r²SCAN gives AgAlTe₂ (Pmn2₁, #31) (ε_biax = +1.6% in the (100) plane, all other strains zero) an energy relative to the unstrained cell of 4.647 meV/atom and a mean in-plane stress, positive in tension of 1.443 GPa.
r²SCAN+SOC predicts that CdCu₂SeSiTe₃ (Cm, #8) (ε = -3% along [100], all other strain components zero) has an energy relative to the unstrained cell of 7.334 meV/atom and a uniaxial stress, positive in tension of -3.008 GPa.
PET-OMat-S (machine-learned potential) gives Cu₂LaNi₃ (P6/mmm, #191) (under biaxial strain of -2.4% in the (0001) plane) an energy relative to the unstrained cell of 12.37 meV/atom and a mean in-plane stress, positive in tension of -5.875 GPa.
PET-OMat-S (machine-learned potential) predicts that CuHg2BS4 (I-4) (-0.75% uniaxial strain along [100]) has an energy relative to the unstrained cell of 0.150 meV/atom and a uniaxial stress, positive in tension of -0.365 GPa.
optB86b-vdW gives FrCsAt2 (P4/mmm) (-0.8% biaxial strain in the (001) plane) an energy relative to the unstrained cell of 0.554 meV/atom and a mean in-plane stress, positive in tension of -0.209 GPa.
mBEEF gives Ga₂S₄Sb (I4/m, #87) (ε_biax = +2.4% in the (001) plane, all other strains zero) an energy relative to the unstrained cell of 4.407 meV/atom and a mean in-plane stress, positive in tension of -0.185 GPa.
LDA gives ordered Cd₀.₄Zn₀.₆S₀.₄Se₀.₆ (Imm2, #44) ([010] axis strained uniaxially by -1.5%) an energy relative to the unstrained cell of 1.156 meV/atom and a uniaxial stress, positive in tension of -1.094 GPa.
HSE06 predicts that AgCuHgSe₂SnTe₂ (C2, #5) (under biaxial strain of -0.8% in the (010) plane) has an energy relative to the unstrained cell of 0.595 meV/atom and a mean in-plane stress, positive in tension of -0.417 GPa.
PET-MAD-S 1.6+D3(BJ) (machine-learned potential) predicts that ordered Mg₀.₇₅Cd₀.₂₅O (Pmmm, #47) ([100] axis strained uniaxially by +1.5%) has an energy relative to the unstrained cell of 1.792 meV/atom and a uniaxial stress, positive in tension of 3.718 GPa.
PET-MAD-S 1.6+D3(BJ) (machine-learned potential) predicts that ordered Ga₀.₈₇₅Al₀.₁₂₅S (P3m1, #156) ([112̄0] axis strained uniaxially by +1%) has an energy relative to the unstrained cell of 0.740 meV/atom and a uniaxial stress, positive in tension of 1.078 GPa.
r²SCAN predicts that KLi2F3 (Immm) (+1.6% biaxial strain in the (010) plane, other dimensions held) has an energy relative to the unstrained cell of 2.137 meV/atom and a mean in-plane stress, positive in tension of 1.799 GPa.
r²SCAN predicts that ordered Ga₀.₅Al₀.₅P₀.₂₅As₀.₇₅ (Fmm2, #42) (under biaxial strain of +1.5% in the (001) plane) has an energy relative to the unstrained cell of 3.847 meV/atom and a mean in-plane stress, positive in tension of 1.819 GPa.
PBEsol+D3(BJ) predicts that ordered In₀.₂₅Ga₀.₂₅Al₀.₅N (P4̄2m, #111) (under biaxial strain of -1% in the (001) plane) has an energy relative to the unstrained cell of 1.895 meV/atom and a mean in-plane stress, positive in tension of -2.340 GPa.
MACE-MPA-0+D3(BJ) (machine-learned potential) gives ordered Mg₀.₅Cd₀.₂₅Zn₀.₂₅O (I4̄2m, #121) (under biaxial strain of +2.4% in the (001) plane) an energy relative to the unstrained cell of 3.087 meV/atom and a mean in-plane stress, positive in tension of 1.558 GPa.
Stillinger-Weber (force field) predicts that Cd6Zn2SSe7 (P3m1) (+4.5% biaxial strain in the (0001) plane, other dimensions held) has an energy relative to the unstrained cell of 44.63 meV/atom and a mean in-plane stress, positive in tension of 5.648 GPa.
rVV10 gives stibnite S₃Sb₂ (Pnma, #62) (under biaxial strain of +1.5% in the (001) plane) an energy relative to the unstrained cell of 2.157 meV/atom and a mean in-plane stress, positive in tension of 0.886 GPa.